Simulation summary

With PBE0-D3(BJ), we obtain for gaseous Zn(OH) a μ of 1.92 D, an E(HOMO) of -6.28 eV, a calculated ε_LUMO − ε_HOMO of 3.16 eV, a ZPE of 31.2 kJ/mol, a S°_298 of 252 J/(mol K) and a harmonic vibrational frequency of the most intense IR band of 592 1/cm.
Calculations on the aqueous cleavage of the Si-N bond of Si(NHSiH3)F2-NHSiH3 (a cluster model of silicon nitride) by water (helped by H3PO4) (3 further explicit waters, etchant at 1 mol/L, associative path) with ωB97M-V/C-PCM//B3LYP-D4 (remark: this method missed its lab check) yield a Gibbs energy of the seventh transition state relative to the separated reactants (H transfer, 25 °C) of 31.5 kJ/mol, a free energy of the seventh intermediate, an adduct, with respect to the isolated reactants at 25 °C of 7.0 kJ/mol, a Gibbs energy of the eighth transition state relative to the separated reactants (Si-N breaks, 25 °C) of 33.4 kJ/mol and a Gibbs free energy of the product complex relative to the separated reactants at 25 °C of -31.4 kJ/mol.